Computed values

- (001) Hf4CuP surface (P4/mcc), terminated by half a layer of CuP, with 4 Hf beneath: r²SCAN work function 4.22 eV
- (001) NbP2 surface (C2/m), terminated by half a layer of P, with P beneath and, on the other side, terminated by half a layer of P, with Nb beneath: r²SCAN mean surface energy 1.71 J/m², mean tensile surface stress averaged over directions 2.0 N/m
- zinc-blende BAs, Si–vacancy complex (Si_As–V_As): HSE06 (remark: Si_As–v_As(-2) can rearrange into a lower defect; v_As(-1) can rearrange into a lower defect) binding energy (positive if they attract) (Fermi level at the conduction band's bottom) -0.41 eV
- (201) In3Se2S2 surface (C2/m), terminated by half a layer of In, with Se beneath: r²SCAN+rVV10 tensile surface stress averaged over directions 1.0 N/m
- YCu6O8 (Fm-3m), dilute solid solution of titanium: r²SCAN (remark: it replaces Y; with a chemical potential of -8.09 eV for the replaced atom) heat of solution from its element -7.27 eV
- (100) Sr3MnN4 surface (P1), Sr-terminated, with 2 N beneath: r²SCAN work function 2.27 eV
- SrGeO3 (P-1), N dopant on an O site (N_O), 2i position, fractional coordinates 0.31, 0.63, 0.67: r²SCAN with HSE06 band edges unpaired electrons (charge +3) 2, unpaired electrons (charge +1) 0.00, unpaired electrons (charge 0) 1, unpaired electrons (charge -1) 0.00
- In2SbAs (P-4m2), neutral Sb monovacancy (V_Sb), Sb-rich: r²SCAN+rVV10 defect formation energy 2.22 eV
- Ag2InGaTe2Se2 (C2), Te vacancy, in the growth that favours it most: r²SCAN+rVV10 with HSE06 band edges (remark: further charges may be stable) formation energy with Fermi level in mid gap 1.89 eV
- (10-11) La2Zn17 surface (R-3m), terminated by half a layer of Zn, with LaZn2 beneath: r²SCAN tensile surface stress averaged over directions 0.6 N/m
- zircon-type HfSiO4, Al–Al complex (Al_Si–Al_Si): HSE06 (remark: the host may rearrange around Al_Si–Al_Si(+1)) binding energy (positive if they attract) (Al_Si(0) + Al_Si(+1) → Al_Si–Al_Si(+1)) 1.09 eV
- (112) LaIrGe surface (I4_1md), Ir-terminated, with La beneath and, on the other side, Ge-terminated, with La beneath: r²SCAN mean surface energy 1.10 J/m², mean tensile surface stress averaged over directions 0.4 N/m